Simulation summary

crystal & space group & theory & remark & mixing enthalpy with respect to Pm InGa3Sb4 and Pm InGa3As4 [meV/atom] \\
\hline
InGa3Sb3As & Pm & PBEsol+D3(BJ) & doubtful: it includes the strain energy of another functional's geometry & -3.996 \\